DFT results

| compound | symmetry | case | functional | result | experiment |
|---|---|---|---|---|---|
| Pb2W5O15 | P4/mbm | - | DFT (r2SCAN) | crystal density 8.97 g/cc; signed distance to the hull of all other phases (positive above) 18 meV atom⁻¹; atomisation energy per atom 6.13 eV per atom; density of states at the Fermi level 0.28 per eV per atom | - |
| La2I5 | P21/m | - | r2SCAN+rVV10 | crystal density 5.41 g/cc; signed distance to the hull of all other phases (positive above) -6 meV atom⁻¹; atomisation energy per atom 3.97 eV per atom | - |
| rhombohedral CaLiF3 | R3c, #161 | - | r2SCAN+rVV10 | crystal density 3.14 g/cc; signed distance to the hull of all other phases (positive above) 77 meV atom⁻¹; atomisation energy per atom 5.07 eV per atom | - |
| K4Au7Ge2 | R-3m | - | DFT (r2SCAN) | crystal density 8.14 g/cc; signed distance to the hull of all other phases (positive above) -42 meV atom⁻¹; atomisation energy per atom 3.08 eV per atom; density of states at the Fermi level 0.24 per eV per atom | - |
| cubic Os2Zr2Ba3O12 | Pn-3m, #224 | - | DFT (r2SCAN) | crystal density 7.21 g/cc; atomisation energy per atom 6.24 eV per atom | - |
| tetragonal Cs2TeI4 | P4/mmm, #123 | - | r2SCAN+rVV10 | crystal density 4.19 g/cc; signed distance to the hull of all other phases (positive above) 53 meV atom⁻¹; atomisation energy per atom 2.49 eV per atom | - |
| trigonal TiHgTe2 | P-3m1, #164 | - | DFT (r2SCAN) | crystal density 6.83 g/cc; signed distance to the hull of all other phases (positive above) 31 meV atom⁻¹; atomisation energy per atom 3.01 eV per atom; density of states at the Fermi level 0.31 per eV per atom | - |
| monoclinic titanium(IV) fluoride | P21/m, #11 | non-spin-polarized | r2SCAN+rVV10 | crystal density 3.01 g/cc; atomisation energy per atom 5.34 eV per atom | TiF4 (Pnma): density = 2.8 g/cm³ (298 K), cohesive energy = 5.06 eV per atom (heats of formation) |
| monoclinic ZnCu2NiLi2 | C2/m, #12 | - | DFT (r2SCAN) | crystal density 5.48 g/cc; atomisation energy per atom 2.93 eV per atom; density of states at the Fermi level 0.34 per eV per atom | - |
| rhombohedral palladium difluoride | R-3m, #166 | - | DFT (r2SCAN) | crystal density 6.39 g/cc; signed distance to the hull of all other phases (positive above) 235 meV atom⁻¹; atomisation energy per atom 3.13 eV per atom; density of states at the Fermi level 0.53 per eV per atom | PdF2 (phase not stated): cohesive energy = 3.46 eV per atom (heats of formation); PdF2 (tetragonal, P42/mnm): density = 5.8 g/cm³ |
| rhombohedral VFeO3 | R32, #155 | - | r2SCAN+U | crystal density 5.05 g/cc | - |
| ThGeTe | P4/nmm | - | r2SCAN+rVV10 | crystal density 8.79 g/cc; atomisation energy per atom 5.42 eV per atom; density of states at the Fermi level 0.18 per eV per atom | ThGeTe (tetragonal): density = 8.97 g/cm³ (powder, X-ray density) |
| rhombohedral YCs3F6 | R-3c, #167 | - | DFT (r2SCAN) | crystal density 4.17 g/cc; signed distance to the hull of all other phases (positive above) 9 meV atom⁻¹; atomisation energy per atom 4.70 eV per atom | - |
| V3MoC4 | Pm-3m | - | DFT (r2SCAN) | crystal density 6.61 g/cc; signed distance to the hull of all other phases (positive above) 139 meV atom⁻¹; atomisation energy per atom 6.62 eV per atom; density of states at the Fermi level 0.55 per eV per atom | - |
| (As4S4)2(SCl2) | P1 | - | r2SCAN+D4 | crystal density 3.13 g/cc; signed distance to the hull of all other phases (positive above) 111 meV atom⁻¹ | - |
| SrReO3 | R-3c | - | DFT (r2SCAN) | crystal density 8.55 g/cc; atomisation energy per atom 5.88 eV per atom | - |
| Ca2MnTeO6 | P21/c | - | r2SCAN+U | crystal density 4.89 g/cc; signed distance to the hull of all other phases (positive above) -11 meV atom⁻¹ | - |
| CsCdBr3 | P63/mmc | - | DFT (r2SCAN) | crystal density 4.57 g/cc; signed distance to the hull of all other phases (positive above) -19 meV atom⁻¹; atomisation energy per atom 2.64 eV per atom | density = 4.77 g/cm³ (hexagonal) |
| Cs2AgCrCl6 | R-3m | - | r2SCAN+U | crystal density 3.78 g/cc; signed distance to the hull of all other phases (positive above) -11 meV atom⁻¹ | - |
| orthorhombic MnAgCs2Cl5 | Pmn21, #31 | - | DFT (r2SCAN) | crystal density 3.50 g/cc; signed distance to the hull of all other phases (positive above) 46 meV atom⁻¹; atomisation energy per atom 3.25 eV per atom | - |
| monoclinic strontium metaphosphate | C2, #5 | - | DFT (r2SCAN) | crystal density 3.19 g/cc; atomisation energy per atom 5.53 eV per atom | SrP2O6 (amorphous): density = 3.2 g/cm³ (metaphosphate glass) |
| orthorhombic PdCs2I4Cl | Amm2, #38 | - | r2SCAN+rVV10 | crystal density 4.71 g/cc; signed distance to the hull of all other phases (positive above) 33 meV atom⁻¹; atomisation energy per atom 2.78 eV per atom; density of states at the Fermi level 0.14 per eV per atom | - |
| orthorhombic PdRb2TeO5 | Imma, #74 | - | DFT (r2SCAN) | crystal density 5.79 g/cc; atomisation energy per atom 3.68 eV per atom | - |
| orthorhombic AcSb2 | Cmce, #64 | - | r2SCAN+rVV10 | crystal density 7.81 g/cc; signed distance to the hull of all other phases (positive above) -7 meV atom⁻¹; atomisation energy per atom 4.15 eV per atom; density of states at the Fermi level 0.31 per eV per atom | - |
| cubic RhTiGe | F-43m, #216 | - | DFT (r2SCAN) | crystal density 7.27 g/cc; signed distance to the hull of all other phases (positive above) 135 meV atom⁻¹; atomisation energy per atom 5.37 eV per atom; density of states at the Fermi level 1.02 per eV per atom | - |
| monoclinic TcWNa2O6 | P21/c, #14 | - | r2SCAN+rVV10 | crystal density 6.34 g/cc; signed distance to the hull of all other phases (positive above) 8 meV atom⁻¹; atomisation energy per atom 5.60 eV per atom | - |
| CsAl2Cl7 | C2 | - | r2SCAN+rVV10 | crystal density 2.56 g/cc; signed distance to the hull of all other phases (positive above) 27 meV atom⁻¹; atomisation energy per atom 3.75 eV per atom | - |
| Zr2BeAl3 | P63/mmc | - | DFT (r2SCAN) | crystal density 4.54 g/cc; signed distance to the hull of all other phases (positive above) 34 meV atom⁻¹; atomisation energy per atom 4.82 eV per atom; density of states at the Fermi level 0.47 per eV per atom | - |
| orthorhombic Sb2Se2S | Pnma, #62 | - | r2SCAN+rVV10 | crystal density 5.29 g/cc; signed distance to the hull of all other phases (positive above) 0 meV atom⁻¹; atomisation energy per atom 3.11 eV per atom | - |
| rhombohedral TaFeZn2O6 | R3, #146 | - | DFT (r2SCAN) | crystal density 7.23 g/cc; signed distance to the hull of all other phases (positive above) 46 meV atom⁻¹; atomisation energy per atom 5.39 eV per atom | - |
| rhombohedral H4Si6CO12 | R-3m, #166 | - | r2SCAN+rVV10 | crystal density 1.58 g/cc; signed distance to the hull of all other phases (positive above) 36 meV atom⁻¹; atomisation energy per atom 5.90 eV per atom | - |
| orthorhombic C2N2Se3 | Pnma, #62 | - | r2SCAN+D4 | crystal density 3.22 g/cc; signed distance to the hull of all other phases (positive above) 491 meV atom⁻¹ | - |